Simulation summary

Ca1 In1 La1 Zn1 in F-43m, No. 216 was studied in r2SCAN meta-GGA, where its shear elastic modulus equals 28.3 GPa, its E equals 70.3 GPa, its Poisson's ratio σ equals 0.24, its density equals 5.34 g/cm^3, its bulk modulus equals 45.2 GPa and its A^U equals 0.40.
Cl4 Li1 Na1 Pb1 in Imma, No. 74 was studied in r2SCAN+rVV10, where its valence-band separation Ev1 − Ev2 equals 0.10 eV.
Within r2SCAN+rVV10, Fr2 I5 Sb1 in I4mm, No. 107 is found to have an energy above the hull (EAH) of 47 meV/atom, a density of 5.00 g/cm^3 and a formation energy with SOC of -1.051 eV atom⁻¹.
In2 La8 Rh1 in C2/m, No. 12 was studied in r2SCAN meta-GGA, where its average Bader volume of La equals 29.5 Å3, its average Bader volume of Rh equals 31.9 Å3 and its average Bader volume of In equals 40.1 Å3.
Within r2SCAN+rVV10, C30H38N4O6S2 in P-1 is found to have an average Bader charge of C of 0.03 e, an average Bader charge of H of 0.15 e, an average Bader charge of O of -1.42 e, an average Bader charge of N of -1.18 e and an average Bader charge of S of 3.39 e.
Within r2SCAN+U+rVV10, ordered CrBr0.5Cl1.5 in Pm, No. 6 is found to have an average Bader volume of Cr of 12.0 Å3, an average Bader volume of Br of 32.3 Å3 and an average Bader volume of Cl of 28.7 Å3.
Within r2SCAN meta-GGA, B2 K1 O6 Sb1 in Cc, No. 9 is found to have an EFG tensor eigenvalue Vzz for K of -1.99 ×10²¹ V/m², a potassium electric field gradient (EFG) asymmetry parameter of 0.28, a magnitude of e²qQ/h at the K site of 2.90 MHz, a highest nuclear quadrupole resonance frequency of potassium of 1.47 MHz, an EFG tensor eigenvalue Vzz for Sb of -7.14 ×10²¹ V/m² and an antimony electric field gradient (EFG) asymmetry parameter of 0.93.
Within r2SCAN+rVV10, Fr5 H8 Rb3 in R-3m, No. 166 is found to have an average Bader volume of Fr of 46.0 Å3, an average Bader volume of Rb of 32.4 Å3 and an average Bader volume of H of 19.9 Å3.